DFT results

compound  symmetry  method  calculated band gap [eV]
K3NaLi2P18  #1  HSE06  2.4